Computed values

* Ta2Si (ditantalum silicide) (space group I4/mcm, #140), freestanding (110) thin film (t = 1.6 nm), 15 atomic layers thick, Ta surface and Si subsurface layers on each side, 0.75 Å apart before relaxation: PBEsol on rescaled r2SCAN geometries (remark: not checked against measurements) excess energy over the bulk crystal (0 K, surplus atoms referred to diamond Si) 0.265 eV/atom, excess energy per nominal surface area (0 K, surplus atoms referred to diamond Si) 2.14 J/m²
* HfSi2 (hafnium disilicide) (space group Cmcm, #63), freestanding (110) thin film (t = 1.18 nm), 20-atomic-layer slab with two Si-terminated surfaces, each cleaved 0.38 Å above the underlying Si layer: RPBE on rescaled r2SCAN geometries (remark: not checked against measurements) excess energy over the bulk crystal (0 K, surplus atoms referred to diamond Si) 0.243 eV/atom, excess energy per nominal surface area (0 K, surplus atoms referred to diamond Si) 1.40 J/m²
* OsAl (space group Pm-3m), free-standing 0.99 nm diameter [110] nanowire, 24 atoms per repeat, as Al12Os12: RPBE on rescaled r2SCAN geometries (remark: not checked against measurements; partly reconstructed from the ideal cut) excess energy over the bulk crystal (0 K) 0.801 eV/atom, excess energy per nominal surface area (0 K) 2.29 J/m²
* PtAl2 (platinum dialuminide) (space group Fm-3m, #225), freestanding (110) thin film (t = 1.88 nm), number of atomic layers N = 9: r2SCAN (remark: not checked against measurements) excess energy over the bulk crystal (0 K) 0.171 eV/atom, excess energy per nominal surface area (0 K) 1.50 J/m²
* Pt2Si (diplatinum silicide) (space group I4/mmm, #139), freestanding (101) thin film (t = 1.32 nm), 12 atomic layers thick, Pt surface and Si subsurface layers on each side, 0.82 Å apart before relaxation: PBEsol on rescaled r2SCAN geometries (remark: not checked against measurements) excess energy over the bulk crystal (0 K) 0.220 eV/atom, excess energy per nominal surface area (0 K) 1.51 J/m²
* Ni (nickel) (space group Fm-3m, #225), unsupported Ø 0.48 nm nanowire with [100] axial orientation, made, periodic cell containing 6 atoms: PBEsol (remark: not checked against measurements) excess energy over the bulk crystal (0 K) 1.617 eV/atom, excess energy per nominal surface area (0 K) 2.99 J/m²
* HfN (hafnium nitride) (space group Fm-3m, #225), freestanding (110) thin film (t = 1.75 nm), number of atomic layers N = 11: PBEsol on rescaled r2SCAN geometries (remark: not checked against measurements) excess energy over the bulk crystal (0 K) 0.247 eV/atom, excess energy per nominal surface area (0 K) 3.05 J/m²
* Al3Ir (space group P63/mmc), free-standing 0.6 nm diameter [2-1-10] nanowire, 8 atoms per repeat, as Al6Ir2: RPBE on rescaled r2SCAN geometries (remark: not checked against measurements) excess energy over the bulk crystal (0 K) 1.066 eV/atom, excess energy per nominal surface area (0 K) 1.65 J/m²
* AuAl2 (space group Fm-3m), free-standing 0.47 nm diameter [110] nanowire, 4 atoms per repeat, as Al3Au: RPBE on rescaled r2SCAN geometries (remark: not checked against measurements; partly reconstructed from the ideal cut) excess energy over the bulk crystal (0 K, surplus atoms referred to Al metal) 1.026 eV/atom, excess energy per nominal surface area (0 K, surplus atoms referred to Al metal) 1.03 J/m²
* Al3Os2 (space group I4/mmm, #139), freestanding (110) thin film (t = 0.88 nm), number of atomic layers N = 4: RPBE on rescaled r2SCAN geometries (remark: not checked against measurements) excess energy over the bulk crystal (0 K) 0.389 eV/atom, excess energy per nominal surface area (0 K) 1.95 J/m²
* Al3Pd2 (space group P-3m1, #164), unsupported Ø 0.44 nm nanowire with [10-10] axial orientation, made, 7 atoms per unit cell, composition Al4Pd3: RPBE on rescaled r2SCAN geometries (remark: not checked against measurements; partly reconstructed from the ideal cut; run without spin, though it may be magnetic) excess energy over the bulk crystal (0 K, surplus atoms referred to Pd metal) 1.103 eV/atom, excess energy per nominal surface area (0 K, surplus atoms referred to Pd metal) 1.19 J/m²
* RuSi (ruthenium monosilicide) (space group Pm-3m, #221), freestanding (110) thin film (t = 2.27 nm), number of atomic layers N = 11: PBEsol on rescaled r2SCAN geometries (remark: not checked against measurements) excess energy over the bulk crystal (0 K) 0.129 eV/atom, excess energy per nominal surface area (0 K) 1.89 J/m²